## 4L-MoS$_2$ (AbA CaC AcA CbC), stacking notation starts at the bottom, capitals mark anions
r2SCAN+rVV10 results
remark: not checked against measurements
V_2 − V_1 (mean electrostatic potential at each layer's atoms, layers numbered from the bottom): 61.6 mV
electron transfer into layer 2 from the underlying layer 1: -1.78 ×10¹² cm⁻²
V_3 − V_2 (mean electrostatic potential at each layer's atoms, layers numbered from the bottom): 0.0 mV
electron transfer into layer 3 from the underlying layer 2: 0.00 ×10¹² cm⁻²
V_4 − V_3 (mean electrostatic potential at each layer's atoms, layers numbered from the bottom): -61.6 mV
electron transfer into layer 4 from the underlying layer 3: 1.78 ×10¹² cm⁻²

## 5-layer stack of WSe2 in AbA BcB CaC AcA CaC stacking, stacking notation starts at the bottom, capitals mark anions
DFT-LDA results
remark: not checked against measurements
V_2 − V_1 (mean electrostatic potential at each layer's atoms, layers numbered from the bottom): -52.1 mV
V_3 − V_2 (mean electrostatic potential at each layer's atoms, layers numbered from the bottom): -64.3 mV
V_4 − V_3 (mean electrostatic potential at each layer's atoms, layers numbered from the bottom): -1.2 mV
V_5 − V_4 (mean electrostatic potential at each layer's atoms, layers numbered from the bottom): -13.1 mV

## 3-layer stack of H-MoTe2 in AbA BcB AbA stacking, stacking notation starts at the bottom, capitals mark anions
HSE06 on r2SCAN+rVV10 geometries results
remark: not checked against measurements
V_2 − V_1 (mean electrostatic potential at each layer's atoms, layers numbered from the bottom): -40.3 mV
V_3 − V_2 (mean electrostatic potential at each layer's atoms, layers numbered from the bottom): 40.3 mV

## AbA BcB AbA BaB AcA polytype of 5-layer WS$_2$, stacking notation starts at the bottom, capitals mark anions
rev-vdW-DF2 results
remark: not checked against measurements
V_2 − V_1 (mean electrostatic potential at each layer's atoms, layers numbered from the bottom): -51.5 mV
V_3 − V_2 (mean electrostatic potential at each layer's atoms, layers numbered from the bottom): 59.9 mV
V_4 − V_3 (mean electrostatic potential at each layer's atoms, layers numbered from the bottom): -0.1 mV
V_5 − V_4 (mean electrostatic potential at each layer's atoms, layers numbered from the bottom): -68.3 mV